DFT results

| Compound | Space group | Functional | Result |
|---|---|---|---|
| Fm-3m PbF2(111) on F-43m InP(111)A, fit 3 | - | r2SCAN+rVV10 with HSE06 band edges | valence offset (film less substrate) -3.11 eV; conduction offset (film less substrate) 0.939 eV |
| Immm CsS(101) with a F-43m GaSb(110) overlayer | - | r2SCAN+rVV10 | work of separation 0.447 J/m²; shortest distance across 2.35 Å; interface dipole 2.37 eV |
| F-43m GaP(111)B on Fd-3m C(111) | - | r2SCAN+rVV10 | shortest distance across 1.86 Å |
| GaAl5O9 | P-3 | r²SCAN | formation energy -3.10 eV per atom |
| P42/mnm TiO2(100)/I4/mmm CaO2(001) junction | - | r2SCAN+rVV10 with HSE06 band edges | valence offset (film less substrate) -0.622 eV; conduction offset (film less substrate) -2.36 eV |
| R-3m LiCoO2(0001) with a Pbca HfO2(011) overlayer | - | r2SCAN+rVV10 | work of separation 2.05 J/m²; shortest distance across 1.81 Å; interface dipole 2.92 eV |
| DyB2C | No. 135 | r²SCAN | bulk modulus 189 GPa |
| Zn4BeSi2O10 | No. 20 | r²SCAN | formation energy -2.08 eV per atom |